DFT results

| compound | symmetry | case | functional | remark | energy per unit cross-sectional area to cleave into two relaxed surfaces [J m⁻²] |
|---|---|---|---|---|---|
| Al | Fm-3m | cleavage through a sheet of Bi on Al sites in the (111) plane, 3.63 Bi per nm² or 1 per 4 primitive cells of the plane, neutral cell, cut between atomic planes 2.30 Å apart | RPBE on rescaled r2SCAN geometries | not checked against measurements; the guests' form in the crystal is probably only metastable | 0.396 |
| Cu | Fm-3m | cleavage through a sheet of S on Cu sites in the (111) plane, 4.52 S per nm² or 1 per 4 primitive cells of the plane, neutral cell, cut between atomic planes 2.06 Å apart | DFT-r2SCAN | not checked against measurements | 2.06 |
| hexagonal cobalt (Co) | P63/mmc | (0001) cleavage with Si replacing Co atoms at the fracture plane, Γ_Si = 4.78 nm⁻² (1 per 4 primitive 2D cells), cell charge q = 0, cleaved between atomic planes spaced by 1.98 Å | r2SCAN+rVV10 on rescaled PBEsol geometries | not checked against measurements | 4.61 |